Calculations on praseodymium manganese rhodium oxide (Pr2MnRhO6) (P2_1/c) with PBE+U yield a length of lattice vector a of 5.562 Å, a length of lattice vector b of 5.874 Å, a c-axis length of 9.387 Å and a conventional-cell β of 125.1 deg. With PW91, we obtain for In4ScAlN6 (P3m1) (remark: doubtful: it includes the strain energy of another functional's geometry) an enthalpy of formation of -0.41 eV atom⁻¹.